* AgIn3As2Te2 [P-4m2, #115], (100) facet, outermost layer AgInAsTe, subsurface In2AsTe: r2SCAN+rVV10 work function φ 4.87 eV